RPA@PBEsol gives Fe3MoAl2 intermetallic (No. 156) (remark: doubtful: it includes the strain energy of another functional's geometry) an enthalpy of mixing ΔH_mix from the P-3m1 end members Fe2Al and Mo2Al of 100.0 meV per atom.